According to HSE06@PBE, a freestanding sheet of tetragonal ILiO4 in No. 88 (4 layers) has an ionisation energy of 9.8 eV. At the SevenNet-0 (machine-learned potential) level, orthorhombic BaBiSbSr3 in No. 44 shows an arithmetic mean of the Voigt and Reuss shear moduli of 9.44 GPa, a Young's modulus E in the Hill approximation of 24.76 GPa, a maximum phonon frequency at Γ (simulation cell) of 104.9 cm^-1 and an alloy formation enthalpy from the I4mm parent compounds Ba4BiSb and Sr4BiSb of 27.52 meV/atom.